| Crystal | System | Method | Remark | Result |
|---|---|---|---|---|
| amorphous InGaZnO4 with a low mass density of 5.24 g cm⁻³ | O atom (bonded to 2 In and 1 Ga at 1.83 to 2.13 Å) (the higher in coupling of 2 such), defect-free, quenched sample 1 | LAK on r2SCAN geometries | such values missed their lab check; a learned potential made the glass | electric quadrupole coupling constant C_Q of the O-17 nucleus 4.15 MHz |
| amorphous In-Ga-Zn-O (In:Ga:Zn = 1:3:2) | O atom (bonded to 1 In, 1 Ga and 1 Zn; 3.51 Å from the defect) at interstitial H (charge -1; as H on metal; nearest metals Ga at 1.5 Å, Zn at 2.5 Å, In at 2.5 Å, Ga at 3.0 Å and Zn at 3.4 Å) | r²SCAN | such values missed their lab check; a learned potential made the glass; usually not the lowest form at this charge | electric quadrupole coupling constant C_Q of the O-17 nucleus 4.73 MHz; quadrupolar asymmetry 0.20 |
| a-In-Zn-O (cation ratio In:Zn = 2:1) | O atom (bonded to 3 In and 1 Zn; 3.95 Å from the defect) at interstitial H (charge -1; as a hydroxyl; nearest metals In at 2.3 Å, Zn at 2.3 Å, In at 2.4 Å, In at 2.5 Å and In at 2.9 Å) | LAK on r2SCAN geometries | such values missed their lab check; a learned potential made the glass; it may ionize in a larger cell; metals trap two of the electrons, and in HSE06 such forms are almost never as stable as charge +1; includes a lasting rearrangement of the glass; the sign means little, as η is near 1 | electric quadrupole coupling constant C_Q of the O-17 nucleus -0.66 MHz |
| amorphous In-Zn oxide (In:Zn = 1:3) | O atom (bonded to 2 In and 2 Zn; 3.90 Å from the defect) (the higher in coupling of 2 such) at an O vacancy holding one H (charge -1; as H on metal; the missing O was bonded to 1 In and 3 Zn; nearest metals In at 1.4 Å, Zn at 1.8 Å, Zn at 2.1 Å, Zn at 2.7 Å and Zn at 3.3 Å) | r²SCAN | such values missed their lab check; a learned potential made the glass; it may ionize in a larger cell; metals trap two of the electrons, and in HSE06 such forms are almost never as stable as charge +1 | electric quadrupole coupling constant C_Q of the O-17 nucleus 2.05 MHz; quadrupolar asymmetry 0.65 |